Simulation summary

tetragonal SrHfO3 in I4/mcm, interstitial Cu by the study of a defect (r2SCAN, against HSE06's band edges) -> defect formation energy (DFE) with E_F at the center of the band gap, under defect-favoring growth conditions 2.91 eV, interstitial formation energy at mid-gap (elemental reference) 2.91 eV
MgIn2SnAs4 in I-42m, Ge on As's site by the study of a defect (r2SCAN+rVV10, against HSE06's band edges) -> defect formation energy (DFE) with E_F at the center of the band gap, under defect-favoring growth conditions 1.33 eV